First-principles data

## Cd2SeS in P-4m2
PBE results
remark: doubtful: it includes the strain energy of another functional's geometry
energy of mixing from CdSe and CdS in the F-43m structure: 5.910 meV/atom